- trigonal AuCuSb2 [P-3m1, no. 164], (10-10) surface plane, 3.8-Å-thick slab: GGA-PBE E_vac − EF 4.07 eV
- hexagonal ordered Hf0.5Zr0.5N [P-6m2, no. 187], neutral V_N, 36-atom supercell: LDA mean density of states in a window of roughly ±0.4 eV centred on EF 0.273 states/eV per atom